At the DD-PBE0 level, Al4BP5 (R3m) shows a calculated energy band gap of 1.86 eV. At the r2SCAN meta-GGA level, Nb5Si (niobium silicide) (Cmmm) shows a calculated density of 7.925 g/cc, an average nearest-neighbour interatomic distance of 2.780 Å, a lattice parameter a of 4.369 Å, a cell parameter along the b axis of 13.58 Å, a unit-cell parameter c of 3.480 Å and an average distance from the Si site to its 14 nearest neighbors of 2.977 Å.